Calculated properties

When tetragonal Pb5C4Ge [I-4m2, No. 119] is calculated with HSE06 hybrid DFT, the ΔE_f is 1.35 eV/atom.
We ran PET-OMAD-S (machine-learned potential) on monoclinic CuGaS2 [Cc, No. 9] and found that its ΔE_f is -0.62 eV/atom.
We ran r2SCAN+D3(BJ)-ATM on tetragonal Cd5In2S8 [I-4m2, No. 119] (remark: doubtful: it includes the strain energy of another functional's geometry) and found that its ΔE_f is -0.82 eV/atom.
When monoclinic Ta3CuAl2 [Pm, No. 6] is calculated with mBEEF (remark: doubtful: it includes the strain energy of another functional's geometry), the ΔE_f is -0.05 eV/atom.
When Al4P2AsSb [Amm2] is calculated with PET-OMat-S+D3(BJ) (machine-learned potential), the ΔE_f is -0.36 eV/atom.
When rhombohedral SrNiZnGa [R3m, No. 160] is calculated with BEEF-vdW, the ΔE_f is -0.32 eV/atom.
We ran DFT (PBEsol) on rhombohedral In2Ga3As2Sb3 [R3m, No. 160] and found that its ΔE_f is -0.12 eV/atom.
When Mg2ScZn [F-43m] is calculated with r2SCAN meta-GGA, the ΔE_f is -0.15 eV/atom.
When tetragonal VCoGa2 [P4/mmm, No. 123] is calculated with OFR2 (remark: doubtful: it includes the strain energy of another functional's geometry), the ΔE_f is -0.23 eV/atom.
We ran MACE-MPA-0 (machine-learned potential) on tetragonal CaPtCN [P4/nmm, No. 129] and found that its ΔE_f is -0.46 eV/atom.
When triclinic Cd2SnPbPSb3 [P1, No. 1] is calculated with DFT-LDA, the ΔE_f is 0.04 eV/atom.
We ran r2SCAN+D4 on triclinic CsRb3As4H4 [P1, No. 1] and found that its ΔE_f is -0.38 eV/atom.
We ran r2SCAN meta-GGA on Sn2TeMoS8 [P3m1] (remark: doubtful: it includes the strain energy of another functional's geometry) and found that its ΔE_f is -0.16 eV/atom.
We ran MS2 on TiNbSb [I4/mmm] (remark: doubtful: it includes the strain energy of another functional's geometry) and found that its ΔE_f is -0.46 eV/atom.
When rhombohedral In7P5As2 [R3m, No. 160] is calculated with DFT-LDA (remark: doubtful: it includes the strain energy of another functional's geometry), the ΔE_f is -0.20 eV/atom.
When rhombohedral CdIn2SnO6 [R-3, No. 148] is calculated with optB88-vdW (remark: doubtful: it includes the strain energy of another functional's geometry), the ΔE_f is -1.65 eV/atom.
We ran SCAN on tetragonal Cs3AgAuI [I4/mmm, No. 139] (remark: doubtful: it includes the strain energy of another functional's geometry) and found that its ΔE_f is -0.73 eV/atom.
We ran SG4 on Sr4Ir2Pt2C3N [Fmmm] and found that its ΔE_f is -0.20 eV/atom.
When orthorhombic Li5CdCu4 [Cmmm, No. 65] is calculated with DFT-LDA, the ΔE_f is -0.04 eV/atom.
When rhombohedral Ni2Co3 [R-3m, No. 166] is calculated with r2SCAN meta-GGA, the ΔE_f is 0.00 eV/atom.
When monoclinic Sc2InAl2N5 [C2/m, No. 12] is calculated with DFT-LDA (remark: doubtful: it includes the strain energy of another functional's geometry), the ΔE_f is -1.45 eV/atom.
We ran MACE-MPA-0 (machine-learned potential) on TiCoSi [P-62m] and found that its ΔE_f is -0.80 eV/atom.
We ran MACE-MPA-0 (machine-learned potential) on Mg2Si [P4/nmm] and found that its ΔE_f is -0.02 eV/atom. When Mg2Si (cubic, Fm-3m) is measured, the formation enthalpy is -63.59 kJ/mol.
We ran SCAN on MgAl2O4 spinel [Fd-3m, No. 227] (remark: doubtful: it includes the strain energy of another functional's geometry) and found that its ΔE_f is -3.37 eV/atom. In the lab, it shows a formation enthalpy of -2299.3 kJ/mol (spinel, 298 K).